Simulation summary

According to transition-state theory on RPBE with r²SCAN+rVV10's prefactor, a single Au atom adsorbed at an A-type, square-microfaceted step of Re(0001) (remark: the same calculation in r2SCAN+rVV10 missed its lab check on barriers; only a scale, as the barrier is under 3 kT) has a step-down hop rate per path at 100 °C of 7.7e+10 s⁻¹, a step-down hop rate per path at 250 °C of 1.7e+11 s⁻¹ and a step-down hop rate per path at 400 °C of 2.6e+11 s⁻¹.

According to RPBE, a 4-atom Sn cluster on TiN(111) capped by 1 ML F occupying the N sites of the following layer (lowest-energy isomer identified, without surface reaction) (remark: the same calculation in r2SCAN+rVV10 missed its lab check; an idealized termination) has an energy released per atom on forming the adsorbed cluster from free gas-phase atoms (positive if exothermic) of 2.09 eV and a binding energy relative to separate adsorbed clusters of 2 and 2 atoms (positive if bound) of 3.51 eV.

At the DFT-LDA level, polar orthorhombic ZrO2 (space group Pca2₁) (-1% biaxially strained (011) film, homogeneous polarization reversal, O ions traversing the metal planes, Pbcm path) (remark: not checked against measurements) shows a barrier height for polarization switching of 132.8 meV per formula unit and a Ps = ΔP/2 along the c axis of 65.5 μC cm⁻².

According to rev-vdW-DF2, the cleavage of N2H4* into NH2NH* and H* on the (0001) face of ruthenium predosed with 1.3 chd per square nanometre (1.59 nm² cell, chd: 1,3-cyclohexadiene) (remark: this method missed its lab check on clean surfaces' barriers; the search may have missed a lower arrangement of the layer; the clean surface's cell may differ in width) has a ΔEa,app (covered − clean), with gas-phase reference states of 0.28 eV.

According to r2SCAN meta-GGA, Ia-3 In2O3 with 4.8×10²⁰ Pb atoms/cm³ occupying 1.56% of the In positions (charge-neutral periodic doping, site bonded to 6 oxygen atoms, cell fixed to the undoped r2SCAN lattice, dopant site symmetry 2, no spin-orbit interaction) (remark: the same calculation in HSE06 missed its lab check; another form is close in energy, and other methods may prefer it; the mass is rough, as the band is strongly mixed) has an electron optical effective mass of 0.427 m_e and a Drude plasma frequency of 1.24 eV.

At the PBEsol on r²SCAN geometries level, Os impurity in niobium mononitride [P-6m2, No. 187] (rich limits from the elemental reference phases or the onset of spontaneous vacancy formation, neglecting secondary compound phases) (remark: the same calculation in r2SCAN missed its lab check) shows an activation energy for Nb-vacancy-mediated diffusion at equilibrium under Nb-rich conditions, referenced to the most stable site of 6.02 eV and an equilibrium activation energy for diffusion by the Nb vacancy mechanism, relative to its most stable site (N-rich limit) of 3.35 eV.

According to r2SCAN meta-GGA, the recoil ejection of H from the surface of H-passivated Si(100)-2×1 (one H on every dimer atom) after an uptake of 2.5 HF/nm² (PKA: H with 1 H–Si bond to the surface, depth from topmost atom: 0.31 Å, direction: outward normal, cell: 1.18 nm², temperature: 0 K) (remark: Bader's method divides the host's own bonds unreliably) has a mean Bader charge on the bonded Si neighbors before the kick of 0.68 e.

According to HISS, a Si dangling bond (backed by two Si and one Ge, a centre of the Pb family) with P in place of the Si near the interface of SiO2 on fully strained Si0.75Ge0.25(001) (a∥ = a_Si) (0.9 Å deep in Si0.75Ge0.25, measured from interface 1) (remark: one site in one model; shallow levels aren't counted) has a q (E_VBM ≤ EF ≤ E_CBM, Si0.75Ge0.25) of 0.00 e.

At the binary-encounter-Bethe (BEB) theory on G0W0 levels//ωB97X-D3(BJ) level, gaseous GaMe2Ph (name: dimethyl(phenyl)gallium) (remark: not checked against measurements) shows an energy of the electron-impact ionisation cross-section maximum of 72 eV.

According to HSE06 hybrid DFT, an yttrium vacancy (V_Y) in cubic yttria (Y site, CN = 6 (O), d_avg = 2.28 Å, M = 3 μB (q = +2), 2 μB (q = +1)) (remark: the spin is unsure; such energies were too low in their lab check) has a vertical emission energy for recombination of a conduction band electron with the defect in charge state +2 of 3.77 eV.

According to RPBE, Mn_5/θ-TaN(0001) with 1 ML NH occupying the next N sites (not reacted with the substrate) (remark: the same calculation in r2SCAN+rVV10 missed its lab check; rests on an intact structure that is metastable against reacting with the surface; an idealized termination; the flat form isn't level) has a total energy difference, heaped or upright configuration minus flat-lying configuration of -1.75 eV.

According to RPBE//r²SCAN+rVV10, the reaction O-H* + SnMe4 → O-SnMe3* + CH4 (first ligand exchange) on wurtzite ZnO(0001) with a bridging hydroxyl coverage of 5.6 OH/nm² (in-plane supercell area 1.08 nm²) (remark: r2SCAN+rVV10 missed its lab check on barriers; the polar slab has an unscreened field) has an E_act, greatest rise from an energy minimum to a first-order saddle point of 1.12 eV and a backward barrier, largest climb from a minimum to a saddle of 1.51 eV.

According to r²SCAN on HSE06 geometries, Mn at a substitutional site in diamond (C) (charge +1, spin 1, about C3v symmetry, nucleus: Mn with 12 C at 1.77 to 2.56 Å, part of the defect and with the most spin) (remark: not checked against measurements) has a nuclear quadrupole coupling constant of ⁵⁵Mn of 1.11 MHz.

At the rev-vdW-DF2//r²SCAN+rVV10 level, the reaction O-H* + O-Al(OH)2* → (O)2Al(OH)* + H2O (condensation; following O-H* + AlMe3 → O-AlMe2* + CH4 and then O-AlMe2* + H2O → O-AlMe(OH)* + CH4 and then O-AlMe(OH)* + H2O → O-Al(OH)2* + CH4; the grafted Al is bonded to one O and one OH of the surface) on amorphous SiO2 with 4.1 OH per nm² (1.45 nm² cell) (remark: not checked against measurements; one patch of a glass that a learned potential made) shows an activation energy of 0.58 eV, a back-reaction barrier from the surface-bound products of 0.53 eV and an overall activation energy (maximum energy increase from any state to any later state, including desorption) of 1.49 eV.

According to r²SCAN with half a core hole, an O atom (neighbours Ga at 1.83 Å (which has 4 O), Ga at 1.86 Å (4 O), Ga at 1.89 Å (4 O)) in Ga-Zn-O in the amorphous phase (Ga:Zn at. ratio 2:1) (melt-quench model no. 2, without defects, 1 eV smearing, energy calibration from the experimental ZnO peak position) (remark: not checked against measurements; a learned potential made the glass) has a σ_peak of the O K-edge absorption (single peak) of 1.53 Mb.

At the HISS + one-dimensional multiphonon theory with HSE06 coupling level, a germanium dopant on an aluminum site (Ge_Al) in α-aluminum oxide [R-3c, No. 167] (M_tot = 0 μ_B at q = +1, M_tot = 1 μ_B at q = 0) (remark: one charge is never the lowest (negative U); from an extrapolated curve; near or past the s-wave limit, so it only shows fast capture; such values missed their lab check badly, and real capture can be far faster) shows an electron capture cross-section σn at 300 K via direct multiphonon emission, defect charge q = +1 before capture of 8.3e-13 cm².

According to r²SCAN on HSE06 geometries, a lithium–calcium defect pair (Li_i–Ca_Hf) in baddeleyite-type hafnia (charge 0, spin 1/2, about C1 symmetry, nucleus: Hf with 7 O at 2.04 to 2.24 Å, 3.43 Å from the atom with the most spin) (remark: this charge is never the stable one) has a Voronoi spin population of the atom of -0.004 electrons.

According to PBE0-D3(BJ)/SMD//B3LYP-D4, the Si-Si bond rupture of SiH2-Si under attack by HF (with H3O⁺) in aqueous solution, on an edge of a ten-atom cage of silicon with H caps, as on a (100) face (cluster model) (with 3 extra waters treated explicitly, 1 mol L⁻¹ preassembled etchant, direct pathway involving no adduct) (remark: this method missed its lab check; the change with temperature is unreliable) has a decadic logarithm of the Eyring–Polanyi rate per bond in s⁻¹ at 80 °C with the pre-formed etchant complex at 1 mol dm⁻³ of -8.7.

According to PBEsol (partly with r²SCAN force constants) + T-matrix and Boltzmann transport, a strontium dopant on an indium site (Sr_In) in zinc-blende indium(III) phosphide [F-43m, No. 216] (charge state -1, free-carrier scattering neglected, defect concentration 1 × 10²⁰ cm⁻³, T = 300 K, RTA) (remark: the same calculation in r2SCAN missed its lab check on dopants that give free carriers; the defect's scattering is probably a little low) has a frequency below which phonons contribute 50% of κL of 1.5 THz and a phonon mean free path (MFP) at which cumulative κ reaches 50% of the total of 160 nm.

At the PBEsol at r²SCAN's lattice level, the hydrogen interstitial (H_i) in rhombohedral perovskite LAO (defect charge -1, local symmetry Ci) shows a mean bond length d_H–La from the defect H to its 2 nearest La atoms (80-atom host supercell, 1×1×1 k-mesh) of 1.949 Å.

At the HSE06 (partly with r²SCAN force constants) + T-matrix and Boltzmann transport level, interstitial Pt in zinc-blende GaAs [F-43m] (neutral, 1e20 defects/cm³) (remark: the same calculation in r2SCAN missed its lab check; rough, as an atom is too loosely held to be harmonic) shows a phonon thermal conductivity at 300 K including only the defect's force-constant perturbation and not its mass of 18.6 W m-1 K-1.

At the binary-encounter-Bethe (BEB) theory on G0W0 levels//ωB97X-D3(BJ) level, gaseous BMe2(NEt2) (name: (diethylamino)dimethylborane) (remark: not checked against measurements) shows a ⟨σ_ion v⟩ for Maxwellian electrons at kT_e = 2 eV of 4.4e-16 m³/s, a ⟨σ_ion v⟩ for Maxwellian electrons at kT_e = 3 eV of 3.9e-15 m³/s, a ⟨σ_ion v⟩ for Maxwellian electrons at kT_e = 5 eV of 2.8e-14 m³/s and a ⟨σ_ion v⟩ for Maxwellian electrons at kT_e = 10 eV of 1.5e-13 m³/s.

According to HSE06 ΔSCF on r²SCAN geometries, an In atom (with a share of the trapped electrons; neighbours O at 2.10, 2.16 and 2.29 Å; nearest metal In at 2.99 Å; 2.49 Å from the defect) at interstitial H (charge -1; as a hydroxyl; nearest metals In at 2.5 Å, In at 2.6 Å, Ga at 2.6 Å, In at 2.6 Å and In at 2.8 Å) in amorphous mixed oxide of indium, gallium and zinc in the atomic proportions 3:2:1 (remark: not checked against measurements; a learned potential made the glass; it may ionize in a larger cell; metals trap two of the electrons, and in HSE06 such forms are almost never as stable as charge +1; without the cell's charged background, about 0.2 eV higher per unit of positive charge) has an In 3d XPS binding energy shift vs. the mean over In atoms in the defect-free film of -0.43 eV.

At the HSE06 on r²SCAN geometries level, an O atom (bonded to 2 Ga and 2 Zn at 1.87 to 2.21 Å) in amorphous Ga-Zn oxide (Ga:Zn = 1:1) (defect-free, quenched sample 8) (remark: such values missed their lab check; a learned potential made the glass; the sign means little, as η is near 1) shows an electric quadrupole coupling constant C_Q of the O-17 nucleus of -2.22 MHz.

According to harmonic transition-state theory on r²SCAN+rVV10//rev-vdW-DF2, the elementary step SiHCl3* → SiHCl2* + Cl* on the Si-terminated (10-12) surface of NbSi2 at a preadsorbed Si coverage of 13.7 nm⁻² (slab cell with a surface area of 1.53 nm²) (remark: the same calculation in rev-vdW-DF2 missed its lab check on clean surfaces' barriers; the surface itself rearranges; the layer has a lower arrangement that the search missed) has a log₁₀(k_−1/s⁻¹), reverse step, per site with θ = 1 for each reacting adsorbate, T = 300 °C of -5.2.

According to harmonic transition-state theory on RPBE//rev-vdW-DF2, SiH3SiH* + SiH3* formation from SiH3SiHSiH3* on the (210) plane of HfSi with a terminating Si layer (unit cell edges b < c < a) has a base-10 logarithm of the forward reaction rate constant in s⁻¹ at 200 °C of 6.4, a base-10 logarithm of the forward reaction rate constant in s⁻¹ at 300 °C of 7.5 and a base-10 logarithm of the forward reaction rate constant in s⁻¹ at 400 °C of 8.2.

At the RPBE on rescaled rev-vdW-DF2 geometries level, a substitutional Zn impurity at a lattice site 5.4 Å beneath the (100) surface of Cu (remark: the same calculation in rev-vdW-DF2 missed its lab check on pure metals) shows a formation energy of substitutional Zn on the Cu site (referenced to the elemental solids) of -0.23 eV.

At the rev-vdW-DF2 level, the reaction Al(C2H5)2(Cp)* → Al(C2H5)2* + (Cp)* on Al/Ir-terminated IrAl(110) (remark: this method missed its lab check; an adsorbate's ring lies on the surface, and has nearly left its metal) shows an activation barrier relative to the adsorbed reactant of 0.80 eV.

At the rev-vdW-DF2 level, an ordered monolayer of the thiol C11H24S (R-SH → RS* + ½ H2, R = undecyl) on clean Ta(110) (molecular coverage 5.21 nm⁻², 2 per periodic cell) shows a number of tail bonds in the gauche conformation of 0 per cell, a number of adsorbate–surface bonds averaged over the molecules of 3.5 per molecule and a bond length ⟨r(S_mol–Ta_surf)⟩ of 2.52 Å.

At the r²SCAN+rVV10//rev-vdW-DF2 level, the surface reaction CHCHCCHCCH* + O* ⟶ CHCCHCCHC* + OH* on the Rh(100) slab (remark: the same calculation in rev-vdW-DF2 missed its lab check) shows an activation energy relative to the separately adsorbed reactants of 1.27 eV.

According to RPBE, a single Ni adatom at a close-packed step of Ni(100) has a first-neighbor distance to Ni at the foot of the step of 2.36 Å, a Bader charge at the foot of the step of 0.03 e and a Hirshfeld local magnetic moment magnitude at the bottom of the step of 0.86 Bohr magnetons.

At the PBEsol ΔSCF on r²SCAN geometries level, an added O atom (bonded to 5 Ti at 2.09 to 2.22 Å; 2.3 Å into the electrode from the electrode's outer plane) at interstitial O (2.3 Å into the electrode from the electrode's outer plane) in a stack of MIM structure with a monoclinic HfO2(010) dielectric and TiN(001) electrodes (remark: atoms' shifts narrowly missed their lab check; one small model of the interface; the stack has a lower, rebuilt form; includes a wider rearrangement of the stack; atoms move off their sites; the shift's zero is unsure by a few tenths of an eV; includes this model's interface dipole) shows a ΔEB(O 1s) with respect to the mean EB 3 to 5.5 Å from the metal in monoclinic HfO2(010) without the defect of -0.27 eV, an initial-state contribution to the O 1s core-level shift relative to the average line 3 to 5.5 Å from the metal in defect-free monoclinic HfO2(010) of 0.50 eV and a total minus initial-state O 1s binding-energy shift, both referenced to the average 3–5.5 Å from the metal in monoclinic HfO2(010) without the defect of -0.77 eV.